DFT results

- pyrite-type GeN2 (Pa-3), (001) surface, 7.0 Å film: HSE average distance from each atom to its closest neighbor 1.609 Å, distance between the top and bottom atomic planes of the slab 5.586 Å, minimum interatomic distance 1.428 Å
- CsNaZnS2, (001) film, about 8 Å thick (on the ordered crystal's own axes), with Se for the outermost S: HSEsol E_vac − E_CBM 2.25 eV
- CaCoCuGe2 (I-4m2), neutral germanium-on-cobalt antisite defect (Ge_Co), 25-atom host supercell, chemical potentials taken from the elemental phases: PET-OMat-S (machine-learned potential) E_form 0.27 eV
- Cu4RhTa (F-43m), iron dopant on a rhodium site (Fe_Rh), sublattice concentration 1/4: r2SCAN+rVV10 DOS within ~0.4 eV of EF 0.499 states/eV per atom, near-EF spin polarization -16.01 %, M_tot per cell 1.142 μB, max. atomic spin moment ms 2.653 μB
- Hf2NiTa (P4/mmm): GGA-PBEsol bulk modulus B 159 GPa
- AlCa3Na3Sb4 (P6_3mc), neutral sodium vacancy defect (Vac_Na), 44-atom host supercell, chemical potentials taken from the elemental phases: DFT-LDA (remark: doubtful: it includes the strain energy of another functional's geometry) E_form 1.60 eV
- Y2Ni2Sn, (100) film, about 7 Å thick (on the ordered crystal's own axes): GGA-PBEsol vacuum work function 3.18 eV
- OsBr4 (Cmmm): DFT-LDA max. atomic spin moment ms 1.010 μB
- TiAl3-type Pd3V, titanium dopant on a vanadium site (Ti_V), sublattice concentration 1/8: r²SCAN (remark: doubtful) M_tot per cell 8.256 μB
- Ge2N2S (Cmc2_1): SevenNet-0 (machine-learned potential) bulk modulus B 63 GPa
- Mn3Ta2V (P6_3/mmc): GAM (remark: doubtful) DOS within ~0.4 eV of EF 0.918 states/eV per atom, near-EF spin polarization 29.03 %, max. atomic spin moment ms 2.061 μB
- BCePt2Rh (P4/mmm): r²SCAN net spin moment 0.15 μB/atom
- AuBa6Ni (P-31c): r²SCAN ΔEf -0.19 eV per atom
- ZnSe (C2): rev-vdW-DF2 volumetric mass density 5.729 g/cm3, average distance from each atom to its closest neighbor 2.506 Å, mean Zn–neighbor distance (2 nearest neighbors) 2.506 Å [experiment: ZnSe (F-43m): density = 5.26 g/cm³ (theoretical density)]
- Al6Hf5NbPd4 (Amm2): GGA-PBEsol mean atomic volume 17.7 A^3/atom
- La2Pd4As3Te (P-4m2): GGA-PBEsol DOS within ~0.4 eV of EF 0.465 states/eV per atom